Simulation summary

Crystal & Space group & System & Theory & Average volume per atom [Å^3/atom] \\
\hline
tetragonal NiCoLaP$_{2}$ & I$\bar{4}$m2 & biaxially strained by -1% in the (001) plane & HSE06 & 15.9 \\